Computed values

vdW-DF-cx gives LaCoGe (P4/nmm, no. 129) (magnetic ordering: ferromagnetic) a calculated band gap of 0.00 eV.
GW (G₀W₀@r²SCAN) predicts that Ti2N2S (Cmc2_1, no. 36) (remark: doubtful: the step to a band edge, which was taken from another method's bands, may not hold here) has a calculated band gap of 2.67 eV.